{"formula": "LaC2", "sg": "Fmmm", "xc": "r2SCAN", "DOS within ~0.4 eV of E_F [states/eV per atom]": 0.332}
{"formula": "TiTaAl6", "sg": "P4/mmm", "case": "Nb substituting for Ta, 1 in 4", "xc": "PBEsol", "DOS within ~0.4 eV of E_F [states/eV per atom]": 0.315}
{"formula": "rock-salt TaC", "case": "Nb substitutional on Ta, substitution level 1/16", "xc": "LDA", "DOS within ~0.4 eV of E_F [states/eV per atom]": 0.315}
{"formula": "IrO2", "sg": "Pa-3", "xc": "r2SCAN", "remark": "doubtful", "DOS within ~0.4 eV of E_F [states/eV per atom]": 0.612}
{"formula": "Hf2Ti4C3N3", "sg": "P1", "xc": "r2SCAN", "DOS within ~0.4 eV of E_F [states/eV per atom]": 0.289}
{"formula": "CoNiCu2", "sg": "#119", "case": "Fe substitutional on Co, 20% Fe doping", "xc": "r2SCAN", "DOS within ~0.4 eV of E_F [states/eV per atom]": 0.709, "spin polarisation of the electronic states near the Fermi level [%]": -58.65, "M_tot per cell [μ_B]": 12.87, "maximum local spin moment [μ_B]": 3.133}
{"formula": "PtNiSi2", "sg": "#31", "xc": "vdW-DF2", "DOS within ~0.4 eV of E_F [states/eV per atom]": 0.269}
{"formula": "W7Mo", "sg": "C2/m", "xc": "r2SCAN", "DOS within ~0.4 eV of E_F [states/eV per atom]": 0.444}